DFT results

PtCo in R3m was studied in BEEF-vdW, where its magnetic moment equals 1.0 μB/atom. In the lab, PtCo (tetragonal, P4/mmm) shows a saturation moment per atom of 1.18 μB (low temperature).
Within vdW-DF-cx, ordered MnBr0.5I2.5 in Amm2 is found to have a magnetic moment of 1.0 μB/atom.
InRh2Pu2 in P4/mbm was studied in DFT-PBEsol, where its magnetic moment equals 2.0 μB/atom.
The (110) surface of TaFe in Pm-3m (6.4 Å film) was studied in DFT-HSE06, where its magnetic moment equals 0.5 μB/atom.
The (11-20) face of FeYGe2 in R-3m (6.0 Å film) was studied in DFT-PBEsol (remark: not the ground state), where its magnetic moment equals 0.4 μB/atom.
Within DFT-HSE06, the (11-20) surface of CeGa2 in P6/mmm (4.2 Å film) is found to have a magnetic moment of 0.6 μB/atom.
Within DFT-PBEsol, CuCoLa2O6 in R-3 is found to have a magnetic moment of 0.2 μB/atom.
Within DFT-HSE06, the (001) surface of EuIrSn2 in Cmcm (11.2 Å film) is found to have a magnetic moment of 1.8 μB/atom.
Within DFT-r2SCAN, the (11-20) face of Fe5Ge in P-3m1 (8.0 Å film) is found to have a magnetic moment of 2.3 μB/atom.
A (010) film of CrPt5 (about 12 Å thick, with Ir for the outermost Pt) was studied in DFT-PBEsol, where its magnetic moment equals 0.2 μB/atom.
Within vdW-DF-cx, Ti8Co5Ir3 in I4/mmm is found to have a magnetic moment of 0.4 μB/atom.
Within DFT-PBEsol, a (100) film of MnCo4Ni4 (about 11 Å thick (on the ordered crystal's own axes), with Pt for the outermost Ni) is found to have a magnetic moment of 1.3 μB/atom.
Co8W3Nb in P-4m2 was studied in DFT-r2SCAN, where its magnetic moment equals 1.3 μB/atom.
The (110) face of Ni3CoFe in Cmcm (13.8 Å film) was studied in DFT (LDA), where its magnetic moment equals 1.3 μB/atom.
Within DFT-PBEsol, a (10-10) slab of AlCo3Sc2 (about 9 Å thick (on the ordered crystal's own axes)) is found to have a magnetic moment of 0.1 μB/atom.
Within DFT-r2SCAN, Mn3NbTiHf in I4/mmm (remark: doubtful) is found to have a magnetic moment of 0.3 μB/atom.
Pt3Fe2Mo in P4/mmm was studied in WC, where its magnetic moment equals 1.1 μB/atom.
The (110) face of Cu8Fe in I4/mmm (10.7 Å film) was studied in r2SCAN+rVV10 (remark: not the ground state), where its magnetic moment equals 0.4 μB/atom.
The (100) face of CuNiCo in P4/nmm (3.7 Å film) was studied in rev-vdW-DF2, where its magnetic moment equals 0.8 μB/atom.
Within DFT-r2SCAN, the (010) face of Ni5Fe4 in Immm (17.6 Å film) (remark: doubtful: a label or description may not fit the structure that was computed) is found to have a magnetic moment of 1.7 μB/atom.
Within DFT-r2SCAN, the (001) surface of SrAgCrTe3 in P21/m (9.4 Å film) is found to have a magnetic moment of 0.5 μB/atom.
Within DFT-HSE06, a (110) slab of PtRhMnMg (about 9 Å thick, with Cd for the outermost Mg) is found to have a magnetic moment of 1.2 μB/atom.
The (001) face of AlCu2Co2 in I4/mmm (21.3 Å film) was studied in BEEF-vdW, where its magnetic moment equals 0.3 μB/atom.
Within DFT-HSE06, the (001) face of chromium dibromide in P42/mnm (5.6 Å film) is found to have a magnetic moment of 1.3 μB/atom.